First-principles data

Task: estimate the r2SCAN+rVV10 result for interstitial Na (Na$_{\mathrm{i}}$) in 2H-WSe$_2$.
Answer: Bader charge of the Na atom in charge state +1 0.83 e